Compound, Symmetry, Case, Method, Result
MgHgS2, R3m, -, DFT-LDA, hole effective mass mh* harmonically averaged over directions 0.258 m0; VRH shear modulus G 16.89 GPa; VRH Young's modulus 46.38 GPa; second-order elastic constant C11 92.95 GPa; second-order elastic constant C12 52.71 GPa
SnPbPt₁₀Si₂, Pmmm, sheared by +3.6% between the [100] and [010] axes, PET-OMAD-S (machine-learned potential), energy difference ΔE with respect to the unstrained lattice 3.383 meV/atom; tangential stress 1.921 GPa
ordered In₀.₃₇₅Ga₀.₅Al₀.₁₂₅As, Pm, -, PET-OMat-S (machine-learned potential), enthalpy of formation -0.30 eV per atom
AlW₂N, P6₃/mmc, under biaxial strain of -3% in the (112̄0) plane, DFT (PBE), perpendicular strain ε⊥ along the (112̄0) normal 3.601 %